Simulation summary

[r2SCAN meta-GGA] NaAlSe2 in I-42d, (211) surface: surface energy = 0.52 J/m2
[r²SCAN+U] monoclinic Na2MnCr2O6 in #12 (remark: the magnetic order is undecided): largest atomic moment = 2.68 μB, magnetisation = 0.29 T, lead of parallel spins over the best other order = -15 meV per magnetic atom
[r2SCAN meta-GGA] tetragonal CeTa2Ru3 in #123: bulk modulus = 188 GPa
[r²SCAN+rVV10] orthorhombic Ba3O in #67: energy of formation = -1.36 eV/atom
[r2SCAN meta-GGA] orthorhombic TiTaSi in #70: net moment = 0.00 μB/atom
[r²SCAN+D4] rhombohedral Y2Se3 in #166: volume = 28.7 Å³/atom
[r2SCAN meta-GGA] trigonal Ti10GeSb6 in #162: density = 6.83 g/cm³, energy above competing phases = -13 meV/atom, cohesive energy = 4.50 eV/atom, states at Fermi level = 0.69 per eV per atom
[r²SCAN+rVV10] orthorhombic CaNbO3, (111)-oriented surface: surface energy = 1.70 J/m2
[r2SCAN meta-GGA] tetragonal ZrCu6Si2 in #123: energy of the cheapest swap of two unlike atoms = 0.31 eV
[r2SCAN meta-GGA] β-MgAgSb in P4/nmm: bulk modulus = 62 GPa
[HSE06 hybrid DFT] orthorhombic SrZn2O3 in #71: energy of formation = -1.90 eV/atom
[r²SCAN+rVV10] monoclinic LiVO3 in C2/c: density = 3.10 g/cm³, energy above competing phases = 17 meV/atom, cohesive energy = 5.56 eV/atom; vs lab value: density = 3.0005 g/cm³ (monoclinic)
[r2SCAN meta-GGA] monoclinic Ca2MgAsN in #11, (11-1)-oriented surface: surface energy = 0.71 J/m2
[r²SCAN+rVV10, against HSE06's band edges] trigonal PtS2 in #164, fluorine at an interstitial site (remark: relaxed again to a c axis 8% longer than its try's): defect's donor level, below the conduction-band bottom = 0.55 eV, defect's acceptor level, above the valence-band top = 0.67 eV, defect's deepest level, from the nearer band edge = 0.55 eV
[HSE06 hybrid DFT] monoclinic Cu2MgSiSeS3 in #8: net moment = 0.00 μB/atom
[r²SCAN+rVV10] tetragonal Hg5Ga2Se8 in #119: density = 7.25 g/cm³, energy above competing phases = 21 meV/atom, cohesive energy = 2.47 eV/atom; vs lab value: Hg5Ga2Se8 (cubic): density = 7.3806 g/cm³ (X-ray density)